Calculated properties

crystal & symmetry & system & functional & remark & result \\
\hline
trigonal manganese cobalt germanide (MnCo$_3$Ge$_2$) & P$\bar{3}$m1 & - & DFT-r2SCAN & - & shear modulus 88 GPa; Young's modulus 228 GPa \\
monoclinic CuBaSiTe$_3$ & Pc & - & DFT-HSE06 & - & lattice thermal conductivity along a at 300 K by the Boltzmann equation in HSE06 0.31 W/(m K); lattice thermal conductivity along b at 300 K by the Boltzmann equation in HSE06 0.28 W/(m K); lattice thermal conductivity along c at 300 K by the Boltzmann equation in HSE06 0.27 W/(m K); free path beyond which half of the heat is carried at 300 K by the Boltzmann equation in HSE06 12.8 nm; mean lattice thermal conductivity with one isotope of each element at 300 K by the Boltzmann equation in HSE06 0.29 W/(m K); share of the heat-carrying phonons' scattering that is by four-phonon collisions at 300 K by the Boltzmann equation in HSE06 20.0 % \\
orthorhombic potassium barium bismuth oxide (KBa$_3$Bi$_4$O$_{12}$) & Pmm2 & (110) surface & DFT-r2SCAN & - & surface energy 0.7 J/m2 \\
cubic In$_4$SbTe$_3$ & Pm$\bar{3}$m & - & r2SCAN+rVV10 & - & bulk modulus 53 GPa \\
Li3TbP2 & P-3m1 & (01-11) surface & DFT-r2SCAN & - & surface energy 0.7 J/m2 \\
monoclinic Sc$_6$Se$_5$S & C2/m & (10$\bar{1}$) surface & DFT-r2SCAN & - & surface energy 0.6 J/m2 \\
La3Si2 & P4/mbm & - & r2SCAN+rVV10 & - & bulk modulus 60 GPa \\
Heusler Ni$_2$MgSb & - & - & the Boltzmann equation for a metal (on r2SCAN's electron-phonon coupling, with PBEsol's spin-orbit correction) & - & mean free path of electrons at 300 K in r2SCAN, with any correction for spin-orbit coupling 7.2 nm; phonon-limited resistivity at 300 K 19.86 μΩ cm; resistivity at 300 K of a square wire 8 nm wide in r2SCAN, with any correction for spin-orbit coupling 37.6 μΩ cm; Drude lifetime of the electrons at 300 K in r2SCAN, with any correction for spin-orbit coupling 7.6 fs; ratio of the highest to the lowest resistivity by direction in r2SCAN, with any correction for spin-orbit coupling 1.00; phonon-limited resistivity at 300 K along the best direction in r2SCAN, with any correction for spin-orbit coupling 19.86 μΩ cm \\
orthorhombic magnesium zinc sulfide (MgZnS$_2$) & Pna2$_1$ & - & HSEsol & without LO-TO splitting & top optical phonon 367 cm-1 \\
rock-salt RbBr & - & - & AMSET without the carriers' screening of phonons (r2SCAN's bands fitted to HSE06's, with spin-orbit coupling) & - & share of polar phonons in the pure crystal's scattering of electrons at 900 K 98 %; ratio of the best axis's peak power factor with electrons at 900 K by AMSET to the worst axis's at that doping 1.0; peak power factor with electrons at 900 K by AMSET along the best axis 1.4 μW/(cm K²); conductivity with 10¹⁹ electrons per cm³ at 900 K by AMSET 7 S/cm; mobility with 10¹⁹ electrons per cm³ at 900 K by AMSET 4 cm²/(V s) \\
orthorhombic yttrium tungsten nitride (YWN$_2$) & Pnma & - & Boltzmann equation in r2SCAN & - & share of the lattice thermal conductivity that is tunnelling between modes at 300 K by the Boltzmann equation in r2SCAN 0.83 %; mean width of the phonons, as a share of their frequency, at 300 K by the Boltzmann equation in r2SCAN 0.50 % \\
rhombohedral ZnPrPO & - & - & DFT-HSE06 & - & energy of formation -1.9 eV/atom \\